{"formula": "orthorhombic B2TaV", "sg": "Amm2, No. 38", "xc": "GGA-PBE", "ρ [g/cm^3]": 10.23, "E_hull (compound itself excluded from the hull) [meV/atom]": 28, "atomization energy per atom [eV/atom]": 7.32, "DOS(EF) [per eV per atom]": 0.28}